Simulation summary

| Formula | Space group | Theory | Result |
|---|---|---|---|
| Sr<sub>2</sub>Ni<sub>4</sub>Ga<sub>3</sub> | Cmce | r²SCAN | electrons per atom (filled shells, Ni 3d) 9.0; band centre from the Fermi level (filled shells, Ni 3d) -1.71 eV; electrons per atom (filled shells, Ga 4s) 1.4; band centre from the Fermi level (filled shells, Ga 4s) -6.60 eV; electrons per atom (filled shells, Ga 4p) 2.6; band centre from the Fermi level (filled shells, Ga 4p) -2.76 eV |
| LaYIrGa | Amm2 | r²SCAN | electrons per atom (filled shells, Ir 5d) 8.1; band centre from the Fermi level (filled shells, Ir 5d) -2.47 eV; electrons per atom (filled shells, Ga 4s) 1.2; band centre from the Fermi level (filled shells, Ga 4s) -6.60 eV; electrons per atom (filled shells, Ga 4p) 2.4; band centre from the Fermi level (filled shells, Ga 4p) -2.12 eV |
| 12R-Mn3CeBa4O12 | - | r2SCAN+U | electrons per atom (filled shells, Ba 5p) 5.9; band centre from the valence band top (filled shells, Ba 5p) -10.71 eV; electrons per atom (filled shells, Ce 5d) 1.7; band centre from the valence band top (filled shells, Ce 5d) -2.79 eV; electrons per atom (filled shells, Ce 4f) 0.9; band centre from the valence band top (filled shells, Ce 4f) -1.45 eV |
| BaHgSbH | P3m1 | r2SCAN+rVV10 | electrons per atom (filled shells, Sb 5p) 4.6; band centre from the valence band top (filled shells, Sb 5p) -1.94 eV; electrons per atom (filled shells, H 1s) 1.5; band centre from the valence band top (filled shells, H 1s) -3.53 eV |